r²SCAN gives Sn2Pd2Y [I4/mmm, No. 139] (using the YPd2Ge2 cell parameters) a near-Fermi-level density of states (DOS, window half-width ≈ 0.2 eV) of 0.403 states/eV per atom.
r²SCAN predicts that ZnSnPbSe3 [I4mm, No. 107] (at a pressure of 1 GPa) has a unit-cell edge length a of 4.214 Å, a cell parameter along the c axis of 17.30 Å, a calculated density of 6.790 g/cm³, a ⟨d_NN⟩ of 2.596 Å, a minimum first-shell coordination distance d_min of Zn of 2.444 Å and a longest Zn bond length in the first coordination shell of 2.481 Å.
GGA-PBEsol gives Ga2Mg3O6 [R3m, No. 160] (using the Mg3In2O6 cell parameters) (remark: doubtful) a harmonic mean of the directional hole effective masses of 3.390 m_e.
PBEsol+SOC gives ScNi4Li [F-43m] a computed energy band gap of 0.00 eV.
r²SCAN predicts that Cu2SrGeS4 [P3221, No. 154] (uniaxial strain ε = +4.5% along [11-20]) has a computed energy band gap of 1.36 eV. In experiments on unstrained Cu2SrGeS4 (trigonal), the band gap is 2.8 eV.
HSE06@PBE predicts that AgSbF4 [Pmn21, No. 31] has a computed smallest valence-to-conduction band gap at the same k-point of 4.362 eV.
HSE gives HfAg2S2Se [C2/m, No. 12] (uniaxial [010] strain of +2%, laterally clamped) a computed energy band gap of 2.03 eV.
r²SCAN predicts that ZrS3 [P21/m] has an effective mass of electrons of 0.75 m_e.
r²SCAN gives NbMn4Mo5 [P4/mmm] (remark: doubtful) a transverse acoustic velocity v_T in polycrystalline form of 2.415 km s⁻¹ and an elastic Debye temperature θ_D of 329.5 K.
AM05 gives YAu [Cmcm] (remark: doubtful: it includes the strain energy of another functional's geometry) a ΔE_f of -0.86 eV atom⁻¹.
r²SCAN gives CdHgZn8Se6Te4 [C2] a volume per atom of 26.2 Å3/atom.
r²SCAN gives GaPtV [Cmcm, No. 63] (uniaxial strain ε = -4.5% along [010]) a near-Fermi-level density of states (DOS, window half-width ≈ 0.4 eV) of 0.639 states/eV per atom and a maximum atom-resolved spin moment of 1.760 Bohr magnetons.
PET-OMAD-S (machine-learned potential) predicts that Ga4As3Sb [P-4m2, No. 115] (using the In4As3Sb cell parameters) has an incompressibility of 18 GPa.
GGA-PBEsol gives BaSrZr2O6 [Amm2] (-1% biaxial strain in the (100) plane) a volume per atom of 14.2 Å3/atom.
GGA-PBEsol gives Ni3PdRu2GeSi2 [Ama2, No. 40] a volume per atom of 12.3 Å3/atom.
GGA-PBEsol gives TaAg3SSe3 [R3m, No. 160] ((11-20) in-plane biaxial strain of -2%) a computed smallest valence-to-conduction band gap at the same k-point of 2.104 eV.